Co2Cu3Ni6Ru4 (C2/m), -1.5% uniaxial strain along [010] by N12 -> computed band gap 0.0 eV